Computed values

With HSE06 ΔSCF on r2SCAN+rVV10 geometries, we obtain for a C atom (bonded to 3 F and C; one of 2 alike) of intact adsorbed hexafluoroacetylacetone (enol) on aminated m-HfO₂(001) (3.8 μ-NH₂ nm⁻², 3.8 μ-OH nm⁻²) (coverage 0.95 per nm²) (remark: not checked against measurements; the surface is metastable, as it has a lower form; at best metastable, as a reacted form is lower; a bond of the surface opens) a ΔBE(C 1s) relative to the C bonded to 3 F and C in gaseous hfacH, average of 2 such atoms of -2.56 eV.
With HSE06 ΔSCF on r2SCAN+rVV10 geometries, we obtain for a C atom (bonded to 3 H and Al, and to Ti of the surface) of intact adsorbed AlMe3 on bare, unpassivated (101) surface of the anatase polymorph of TiO₂ (coverage 0.86 per nm²) (remark: not checked against measurements) a C 1s photoelectron binding-energy shift ΔEb, taking C bonded to 3 H and Al in gaseous (CH3)3Al as zero of -0.78 eV.